Computed values

At the MACE-MPA-0 (machine-learned potential) level, MgB2Si2 (space group Pnnm) shows a Voigt–Reuss–Hill shear modulus of 49.52 GPa, an aggregate Young's modulus Y (VRH) of 129.9 GPa, a Hill-averaged Poisson ratio of 0.312, a longitudinal wave velocity of the polycrystalline aggregate of 8.441 km s⁻¹, a S-wave velocity of the polycrystalline material of 4.414 km s⁻¹ and a θD from elastic constants of 619.9 K.

At the SevenNet-l3i5 (machine-learned potential) level, VHfCN (space group P4/mmm) shows a Voigt–Reuss–Hill shear modulus of 154.9 GPa, an aggregate Young's modulus Y (VRH) of 396.8 GPa, a C11 of 525.4 GPa, a C12 of 246.2 GPa, a C13 of 130.6 GPa and a C33 of 646.2 GPa.

According to PET-OMat-S (machine-learned potential), CaCd2ZnO4 (calcium cadmium zinc oxide) (space group P3m1) has a Voigt–Reuss–Hill shear modulus of 20.09 GPa, an aggregate Young's modulus Y (VRH) of 56.11 GPa, a C11 of 118.6 GPa, a C12 of 76.29 GPa, a C13 of 76.69 GPa and a C33 of 119.6 GPa.

At the MACE-MPA-0 (machine-learned potential) level, Pb2HgB2O6 (space group R-3m) shows a Voigt–Reuss–Hill shear modulus of 9.23 GPa, an aggregate Young's modulus Y (VRH) of 26.76 GPa, a C11 of 136.7 GPa, a C12 of 124.5 GPa, a C13 of 51.57 GPa and a C33 of 106.4 GPa.

At the PBE+D3(BJ) level, InS (space group P63/mmc) (at 2 GPa) shows a Voigt–Reuss–Hill shear modulus of 20.03 GPa, an aggregate Young's modulus Y (VRH) of 52.23 GPa, a C11 of 82.25 GPa, a C12 of 33.84 GPa and a C13 of 24.99 GPa.

At the PET-OMat-S (machine-learned potential) level, the Ag-Cu-Pd-Sn compound Ag3CuPd2Sn2 (space group Pm) shows a Voigt–Reuss–Hill shear modulus of 19.88 GPa, an aggregate Young's modulus Y (VRH) of 55.99 GPa, a Hill-averaged Poisson ratio of 0.408, a longitudinal wave velocity of the polycrystalline aggregate of 3.581 km s⁻¹, a S-wave velocity of the polycrystalline material of 1.413 km s⁻¹ and a θD from elastic constants of 183.8 K.

When Ga2O3 (β, C2/m) is measured, the shear modulus is 88 GPa (Voigt average from measured single-crystal stiffnesses) and the Young's modulus is 261 GPa (single crystal, nanomechanical resonators). At the CHGNet 0.3.0 (machine-learned potential) level, gallium sesquioxide (space group P-3m1) (remark: doubtful: it relaxed to a cell whose proportions differ from the given one's by over 8%) shows a Voigt–Reuss–Hill shear modulus of 11.73 GPa, an aggregate Young's modulus Y (VRH) of 32.34 GPa, a C11 of 196.5 GPa, a C12 of 156.9 GPa, a C13 of -0.79 GPa and a C33 of 9.92 GPa.

According to PET-OMat-S (machine-learned potential), Ga2AlPAs2 (space group Imm2) has a Voigt–Reuss–Hill shear modulus of 41.44 GPa, an aggregate Young's modulus Y (VRH) of 103.0 GPa, a Hill-averaged Poisson ratio of 0.243, a HV (empirical estimate) of 6.257 GPa, a longitudinal wave velocity of the polycrystalline aggregate of 5.369 km s⁻¹ and a S-wave velocity of the polycrystalline material of 3.129 km s⁻¹.